Calculated properties

H at an interstitial site in a-Ga₂O₃, 180-atom sample no. 8 by HISS + transition-state theory with r2SCAN prefactors (remark: a learned potential made the glass; the activation energy is too high, to judge by measurements; the highest saddle's energy is only estimated) -> activation energy for defect diffusion (charge +1, 100–400 °C) 1.29 eV, log10 of the Arrhenius prefactor of the diffusivity in cm²/s for charge +1 between 100 and 400 °C -2.0
interstitial H in amorphous Ga-Zn oxide (Ga:Zn = 1:1), 162-atom sample no. 4 by HSE06 + transition-state theory with r2SCAN prefactors (remark: a learned potential made the glass; the activation energy is too high, to judge by measurements) -> activation energy for defect diffusion (charge +1, 100–400 °C) 1.19 eV, log10 of the Arrhenius prefactor of the diffusivity in cm²/s for charge +1 between 100 and 400 °C -1.6
interstitial H in amorphous InGaZnO4 (cooled at 3 K/ps), 168-atom sample no. 1 by HISS + transition-state theory with r2SCAN prefactors (remark: a learned potential made the glass; the activation energy is too high, to judge by measurements; corrected for the glass's own relaxation) -> activation energy for defect diffusion (charge +1, 100–400 °C) 1.42 eV, log10 of the Arrhenius prefactor of the diffusivity in cm²/s for charge +1 between 100 and 400 °C -1.0
O vacancy in amorphous In–Zn–O with a cation ratio In:Zn of 5:1, 174-atom sample no. 5 by DD-PBE0 + transition-state theory with r2SCAN prefactors (remark: a learned potential made the glass; not checked against measurements; corrected for the glass's own relaxation) -> activation energy for defect diffusion (charge +2, 100–400 °C) 0.91 eV, log10 of the Arrhenius prefactor of the diffusivity in cm²/s for charge +2 between 100 and 400 °C -2.6
an O vacancy in amorphous In-Ga-Zn oxide (In:Ga:Zn = 5:1:3), 168-atom sample no. 1 by r2SCAN + transition-state theory (remark: a learned potential made the glass; not checked against measurements; a lower path may be missing) -> activation energy for defect diffusion (charge +2, 100–400 °C) 1.24 eV, log10 of the Arrhenius prefactor of the diffusivity in cm²/s for charge +2 between 100 and 400 °C -2.9
O vacancy in amorphous In–Ga–O with a cation ratio In:Ga of 1:5, mean over samples by HISS + transition-state theory with r2SCAN prefactors (remark: a learned potential made the glass; not checked against measurements) -> activation energy for defect diffusion (charge +2, 100–400 °C) 1.64 eV
O vacancy in amorphous Ga–Zn–O with a cation ratio Ga:Zn of 2:1, 168-atom sample no. 4 by HSE06 (relaxed in HSE06) + transition-state theory with r2SCAN prefactors (remark: a learned potential made the glass; not checked against measurements) -> activation energy for defect diffusion (charge +2, 100–400 °C) 1.41 eV, log10 of the Arrhenius prefactor of the diffusivity in cm²/s for charge +2 between 100 and 400 °C -1.1
H interstitial in an amorphous Ga-Zn mixed oxide (Ga:Zn = 1:2 by moles of metal), 156-atom sample no. 2 by DD-PBE0 + transition-state theory with r2SCAN prefactors (remark: a learned potential made the glass; the activation energy is too high, to judge by measurements) -> activation energy for defect diffusion (charge +1, 100–400 °C) 1.49 eV, log10 of the Arrhenius prefactor of the diffusivity in cm²/s for charge +1 between 100 and 400 °C -2.1
interstitial H in amorphous In-Ga-Zn oxide (In:Ga:Zn = 2:3:1), 174-atom sample no. 8 by HSE06 (relaxed in HSE06) + transition-state theory with r2SCAN prefactors (remark: a learned potential made the glass; the activation energy is too high, to judge by measurements) -> activation energy for defect diffusion (charge +1, 100–400 °C) 1.32 eV, log10 of the Arrhenius prefactor of the diffusivity in cm²/s for charge +1 between 100 and 400 °C -1.3
interstitial hydrogen in amorphous indium gallium zinc oxide (In:Ga:Zn = 2:1:2), 161-atom sample no. 1 by HSE06 (relaxed in HSE06) + transition-state theory with r2SCAN prefactors (remark: a learned potential made the glass; the activation energy is too high, to judge by measurements) -> activation energy for defect diffusion (charge +1, 100–400 °C) 1.12 eV, log10 of the Arrhenius prefactor of the diffusivity in cm²/s for charge +1 between 100 and 400 °C -0.8
an O vacancy in amorphous In-Ga-Zn oxide (In:Ga:Zn = 1:1:2), 162-atom sample no. 4 by HSE06 + transition-state theory with r2SCAN prefactors (remark: a learned potential made the glass; not checked against measurements; corrected for the glass's own relaxation) -> activation energy for defect diffusion (charge +2, 100–400 °C) 0.95 eV, log10 of the Arrhenius prefactor of the diffusivity in cm²/s for charge +2 between 100 and 400 °C -2.6
interstitial H in amorphous In-Ga oxide (In:Ga = 2:1), 180-atom sample no. 4 by r2SCAN + transition-state theory (remark: a learned potential made the glass; the activation energy is too high, to judge by measurements) -> activation energy for defect diffusion (charge +1, 100–400 °C) 1.28 eV, log10 of the Arrhenius prefactor of the diffusivity in cm²/s for charge +1 between 100 and 400 °C -1.8